DFT results

Ge3C2 (space group Imm2), neutral hydrogen interstitial (H(i)), 30-atom supercell by r²SCAN → density of states within about 0.4 eV of the Fermi level 0.077 states/eV per atom
Ba2NiSbO6 (space group I4/mmm), rubidium at the barium position (RbBa), on 1 of 6 sublattice sites by optB88-vdW (remark: doubtful: the average over energy may be far from the value at the Fermi level itself, and can even change the other way) → density of states within about 0.4 eV of the Fermi level 0.593 states/eV per atom
Nb3Mo (space group Fm-3m), manganese at the molybdenum position (MnMo), on 1 of 8 sublattice sites by HLE17 → density of states within about 0.4 eV of the Fermi level 1.102 states/eV per atom
ordered Zr0.875Ti0.125N (space group P4/mmm), niobium at the zirconium position (NbZr) (site 2 of 3), on 1 of 14 sublattice sites by HSE06 → density of states within about 0.4 eV of the Fermi level 0.276 states/eV per atom
C14 TiCr2 (space group P63/mmc), Pt substituting for Cr (6-fold site), 1 in 24 by BEEF-vdW → density of states within about 0.4 eV of the Fermi level 0.863 states/eV per atom
Ba2SbTe5 (space group I4mm), arsenic at the antimony position (AsSb), on 1 of 4 sublattice sites by GGA-PBEsol → density of states within about 0.4 eV of the Fermi level 0.263 states/eV per atom
Pd4Cu3Sn2 (space group C2/m), neutral vacancy on the tin sublattice (VSn), 36-atom supercell by r2SCAN+D3(BJ)-ATM → density of states within about 0.4 eV of the Fermi level 0.320 states/eV per atom
Mg3La3AuIn2 (space group P31m), neutral vacancy on the indium sublattice (VIn), 27-atom supercell by r2SCAN+SOC → density of states within about 0.4 eV of the Fermi level 0.757 states/eV per atom
Hf2CN (space group R3m), neutral C vacancy, 28-atom cell by vdW-DF3-opt1 → density of states within about 0.4 eV of the Fermi level 0.422 states/eV per atom
Ta2PdAl3 (space group P63/mmc) by HSE06 → density of states within about 0.4 eV of the Fermi level 0.293 states/eV per atom
Y5Ru2Ga (space group Fmmm), zinc at the gallium position (ZnGa), on 1 of 4 sublattice sites by HSE06 → density of states within about 0.4 eV of the Fermi level 0.578 states/eV per atom
BaSr2Pd (space group Cmcm), Na substituting for Sr, 1 in 12 by HSE06 → density of states within about 0.4 eV of the Fermi level 0.578 states/eV per atom
La2Cu3GaGe4 (space group P-4m2) by r²SCAN → density of states within about 0.4 eV of the Fermi level 0.255 states/eV per atom
Ta15PbW16 (space group I4mm) by GGA-PBEsol → density of states within about 0.4 eV of the Fermi level 0.678 states/eV per atom
HfZr2Se2Te4 (space group P1), arsenic at the tellurium position (AsTe) (site 1 of 4), on 1 of 16 sublattice sites by r2SCAN+D3(BJ) → density of states within about 0.4 eV of the Fermi level 0.165 states/eV per atom
CuInGa4O8 (space group F-43m) by LDA → density of states within about 0.4 eV of the Fermi level 0.417 states/eV per atom, spin polarisation near the Fermi level -25.47 %, largest spin moment on one atom 0.112 μB